DFT results

CrCo<sub>3</sub> (No. 194), neutral missing cobalt atom, 24-atom cell, Co-rich growth conditions | MACE-MPA-0 (machine-learned potential) | defect formation enthalpy ΔH<sub>f</sub> 2.06 eV
YScRuAg (No. 99), neutral boron interstitial defect, pure-element reservoirs, 32-atom supercell | r²SCAN | defect formation enthalpy ΔH<sub>f</sub> 0.60 eV
Sr<sub>2</sub>Zn<sub>3</sub>SnGe<sub>4</sub> (No. 115), neutral strontium-on-zinc antisite defect (4-fold site), pure-element reservoirs, 30-atom supercell | MACE-MPA-0 (machine-learned potential) | defect formation enthalpy ΔH<sub>f</sub> -0.30 eV
Cs<sub>2</sub>NaTlF<sub>6</sub> (No. 225), neutral missing cesium atom, pure-element reservoirs, 40-atom supercell | PBEsol+D3(BJ) (remark: doubtful: it includes the strain energy of another functional's geometry) | defect formation enthalpy ΔH<sub>f</sub> 7.65 eV
Hf<sub>2</sub>CuZn<sub>6</sub> (No. 164), neutral zinc-on-hafnium antisite defect, pure-element reservoirs, 27-atom supercell | HSE06 (remark: doubtful: it includes the strain energy of another functional's geometry) | defect formation enthalpy ΔH<sub>f</sub> 1.01 eV
Zr<sub>2</sub>TiSe<sub>6</sub> (No. 164), neutral hydrogen interstitial defect, pure-element reservoirs, 36-atom supercell | rVV10 | defect formation enthalpy ΔH<sub>f</sub> 2.28 eV
La<sub>12</sub>Y<sub>3</sub>In (No. 123), neutral missing lanthanum atom (site 3 of 5), pure-element reservoirs, 32-atom supercell | PET-OMat-S (machine-learned potential) | defect formation enthalpy ΔH<sub>f</sub> 1.62 eV
ordered Sn<sub>3</sub>SbTe<sub>0.5</sub>Se<sub>1.5</sub> (No. 2), neutral antimony self-interstitial, pure-element reservoirs, 36-atom supercell | PET-OMat-S (machine-learned potential) | defect formation enthalpy ΔH<sub>f</sub> 1.08 eV
WPt<sub>6</sub>In (No. 123), neutral missing platinum atom (next to 4 In and 8 Pt), pure-element reservoirs, 32-atom supercell | MS1 (remark: doubtful: it includes the strain energy of another functional's geometry) | defect formation enthalpy ΔH<sub>f</sub> 0.73 eV
Ga3N2P (I-4m2), neutral Ga vacancy (next to 4 N), 30-atom cell, from the pure elements | r²SCAN | defect formation enthalpy ΔH<sub>f</sub> 5.18 eV
La<sub>3</sub>Y<sub>12</sub>Sc (No. 123), neutral missing lanthanum atom (site 2 of 2), pure-element reservoirs, 32-atom supercell | HSE06 (remark: doubtful: it includes the strain energy of another functional's geometry) | defect formation enthalpy ΔH<sub>f</sub> 1.80 eV
Ca<sub>4</sub>RhPd<sub>3</sub> (No. 123), neutral missing calcium atom, pure-element reservoirs, 32-atom supercell | r²SCAN (remark: doubtful) | defect formation enthalpy ΔH<sub>f</sub> 3.05 eV
HfAuAl (No. 216), neutral gold-on-aluminum antisite defect, pure-element reservoirs, 48-atom supercell | WC (remark: doubtful: it includes the strain energy of another functional's geometry) | defect formation enthalpy ΔH<sub>f</sub> 1.44 eV
Sr<sub>4</sub>Au<sub>3</sub>Bi (No. 139), neutral missing gold atom (8-fold site), pure-element reservoirs, 32-atom supercell | r2SCAN+D4 | defect formation enthalpy ΔH<sub>f</sub> 1.44 eV
VSnS<sub>4</sub> (No. 13), neutral sulfur-on-tin antisite defect, pure-element reservoirs, 24-atom supercell | HSE06+D3(BJ) (remark: doubtful: it includes the strain energy of another functional's geometry) | defect formation enthalpy ΔH<sub>f</sub> 2.43 eV
Cu5Ge (R32), neutral Cu vacancy (next to 9 Cu and 3 Ge), 24-atom cell, Cu-rich | PET-OMAD-S (machine-learned potential) | defect formation enthalpy ΔH<sub>f</sub> 0.62 eV
Ca<sub>2</sub>Pt<sub>3</sub>Zn (No. 166), neutral missing zinc atom, pure-element reservoirs, 24-atom supercell | PBEsol | defect formation enthalpy ΔH<sub>f</sub> 1.92 eV
Sr<sub>2</sub>InSn (No. 225), neutral missing tin atom, pure-element reservoirs, 32-atom supercell | HSE06 (remark: doubtful: it includes the strain energy of another functional's geometry) | defect formation enthalpy ΔH<sub>f</sub> 1.43 eV
In<sub>3</sub>Al<sub>3</sub>P<sub>2</sub>As<sub>4</sub> (No. 156), neutral arsenic-on-indium antisite defect (site 2 of 3), pure-element reservoirs, 48-atom supercell | SevenNet-l3i5 (machine-learned potential) | defect formation enthalpy ΔH<sub>f</sub> 0.93 eV
V<sub>12</sub>MnAl<sub>3</sub> (No. 47), neutral missing aluminum atom (site 2 of 2), pure-element reservoirs, 32-atom supercell | r²SCAN | defect formation enthalpy ΔH<sub>f</sub> 3.99 eV
ordered In<sub>0.625</sub>Ga<sub>0.375</sub>Te (No. 139), neutral missing indium atom (site 2 of 2), pure-element reservoirs, 32-atom supercell | LDA (remark: doubtful: it includes the strain energy of another functional's geometry) | defect formation enthalpy ΔH<sub>f</sub> 1.03 eV
V6IrAl (Pm-3), neutral Ir vacancy, 32-atom cell, from the pure elements | r²SCAN | defect formation enthalpy ΔH<sub>f</sub> 5.72 eV
NbMoO<sub>4</sub> (No. 119), neutral missing molybdenum atom, pure-element reservoirs, 30-atom supercell | WC (remark: doubtful: it includes the strain energy of another functional's geometry) | defect formation enthalpy ΔH<sub>f</sub> 2.02 eV
BaPt2Sb2 (C2/m), neutral Sb vacancy (4-fold site), 40-atom cell, from the pure elements | r2SCAN+SOC (remark: doubtful: it includes the strain energy of another functional's geometry) | defect formation enthalpy ΔH<sub>f</sub> 1.31 eV
ordered InSe<sub>0.5</sub>S<sub>0.5</sub> (No. 186), neutral missing selenium atom (site 1 of 2), pure-element reservoirs, 48-atom supercell | r2SCAN+D3(BJ) | defect formation enthalpy ΔH<sub>f</sub> 2.47 eV
Si<sub>6</sub>Ge<sub>5</sub>Sn (No. 115), neutral hydrogen interstitial defect, pure-element reservoirs, 24-atom supercell | r2SCAN+rVV10 | defect formation enthalpy ΔH<sub>f</sub> 1.54 eV
Cr<sub>8</sub>Rh (No. 139), neutral missing chromium atom (8-fold site), 27-atom cell, Rh-rich growth conditions | r²SCAN | defect formation enthalpy ΔH<sub>f</sub> 2.09 eV
Cu2CdGeS4 (I-42m), neutral Cd vacancy, 32-atom cell, from the pure elements | PET-MAD-S 1.6 (machine-learned potential) | defect formation enthalpy ΔH<sub>f</sub> 2.08 eV
InCuHfSe<sub>3</sub> (No. 63), neutral indium-on-copper antisite defect, pure-element reservoirs, 36-atom supercell | SevenNet-0 (machine-learned potential) | defect formation enthalpy ΔH<sub>f</sub> 0.48 eV
ordered LaNiAs<sub>0.5</sub>P<sub>0.5</sub> (No. 187), neutral missing nickel atom (next to 3 As), pure-element reservoirs, 24-atom supercell | r²SCAN | defect formation enthalpy ΔH<sub>f</sub> 0.50 eV
TlIn4I5 (R-3m), neutral In vacancy (site 1 of 2), 30-atom cell, from the pure elements | r²SCAN | defect formation enthalpy ΔH<sub>f</sub> 0.76 eV
CsLaSTe (No. 160), neutral missing tellurium atom, pure-element reservoirs, 28-atom supercell | r²SCAN | defect formation enthalpy ΔH<sub>f</sub> 4.25 eV